Compound, Space group, Theory, Result
SrSc₂F₈, C2/m, DFT (r2SCAN), ∂E_g/∂p 22.9 meV/GPa; calculated volume deformation potential of the band gap a_V -2.51 eV; calculated a_V (lowest direct gap) -2.53 eV; bulk modulus 110 GPa
BiSc₂RuO₈, Cmmm, DFT (r2SCAN), "∂E_g/∂p 0.2 meV/GPa; calculated volume deformation potential of the band gap a_V -0.03 eV; calculated a_V (lowest direct gap) -0.07 eV; normalized volume derivative of the magnetic moment, (V/M)(dM/dV) 0.79; bulk modulus 175 GPa"
CoMnP4O12, C2/c, r²SCAN+U, "∂E_g/∂p -24.7 meV/GPa; calculated volume deformation potential of the band gap a_V 1.48 eV; calculated a_V (lowest direct gap) 1.48 eV; normalized volume derivative of the magnetic moment, (V/M)(dM/dV) 0.01; bulk modulus 59.9 GPa"
SrZnF₄, I4/mcm, DFT (r2SCAN), ∂E_g/∂p 41.5 meV/GPa; calculated volume deformation potential of the band gap a_V -2.91 eV; calculated a_V (lowest direct gap) -2.44 eV; bulk modulus 70.0 GPa
K₄GeO₄, P2₁/c, DFT (r2SCAN), ∂E_g/∂p 107 meV/GPa; calculated volume deformation potential of the band gap a_V -3.94 eV; calculated a_V (lowest direct gap) -4.04 eV; bulk modulus 36.7 GPa
Ca₂NH, Fd3̄m, DFT (r2SCAN), ∂E_g/∂p 5.6 meV/GPa; calculated volume deformation potential of the band gap a_V -0.33 eV; calculated a_V (lowest direct gap) -0.49 eV; bulk modulus 59.0 GPa
YPSe₃S, P1̄, r²SCAN+rVV10, ∂E_g/∂p -120 meV/GPa; calculated volume deformation potential of the band gap a_V 1.95 eV; calculated a_V (lowest direct gap) 2.65 eV; bulk modulus 16.2 GPa
Ba₄Mn₃O₇(BO₃), Amm2, r²SCAN+U, "∂E_g/∂p 19.7 meV/GPa; calculated volume deformation potential of the band gap a_V -2.29 eV; calculated a_V (lowest direct gap) -2.77 eV; normalized volume derivative of the magnetic moment, (V/M)(dM/dV) 0.20; bulk modulus 116 GPa"
VSbO₄, Pnna, DFT (r2SCAN), ∂E_g/∂p -35.6 meV/GPa; calculated volume deformation potential of the band gap a_V 2.81 eV; calculated a_V (lowest direct gap) 3.98 eV; bulk modulus 78.9 GPa
Ti₃Sb₂(PO₄)₆, R3, DFT (r2SCAN), ∂E_g/∂p 36.0 meV/GPa; calculated volume deformation potential of the band gap a_V -1.78 eV; calculated a_V (lowest direct gap) -1.46 eV; bulk modulus 49.3 GPa
BaSbTe₂F, P4/nmm, r²SCAN+rVV10, ∂E_g/∂p -29.1 meV/GPa; calculated volume deformation potential of the band gap a_V 1.20 eV; calculated a_V (lowest direct gap) 1.20 eV; bulk modulus 41.0 GPa
Ba₃InAs₃, Pnma, r²SCAN+rVV10, ∂E_g/∂p -23.9 meV/GPa; calculated volume deformation potential of the band gap a_V 0.81 eV; calculated a_V (lowest direct gap) 0.81 eV; bulk modulus 34.1 GPa